Computed values

With r²SCAN with half a core hole, we obtain for an O atom (of a hydroxyl; neighbours Zn at 2.05 Å (which has 5 O), In at 2.21 Å (5 O), In at 2.37 Å (6 O); H at 0.981 Å; 0.98 Å from the defect) at interstitial H (charge +1; as a hydroxyl; nearest metals In at 2.6 Å, In at 2.6 Å, Zn at 2.8 Å, In at 2.8 Å and Zn at 3.0 Å) in low-density amorphous structure of InGaZnO4 at 4.75 grams per cubic centimetre (remark: such values missed their lab check; a learned potential made the glass) a ΔE_onset (O K-edge XAS, relative to the same atom without the defect) of 1.94 eV and a change in oxygen K-edge X-ray absorption centroid energy from that of the same atom without the defect of 1.20 eV.
With r²SCAN with a full core hole, we obtain for an O atom (neighbours Ga at 1.83 Å (which has 4 O), Zn at 1.92 Å (4 O), In at 2.17 Å (5 O), In at 2.63 Å (6 O); 2.9 Å from the defect) at an O vacancy (charge +2; the missing O was bonded to 2 In and 1 Ga; nearest metals In at 2.3 Å, Ga at 2.4 Å, In at 2.4 Å, In at 2.7 Å and Ga at 3.5 Å) in amorphous mixed oxide of indium, gallium and zinc in the atomic proportions 2:1:1 (remark: such values missed their lab check; a learned potential made the glass; includes a lasting rearrangement of the glass) a ΔE_onset (O K-edge XAS, relative to the same atom without the defect) of 0.15 eV and a change in oxygen K-edge X-ray absorption centroid energy from that of the same atom without the defect of -0.29 eV.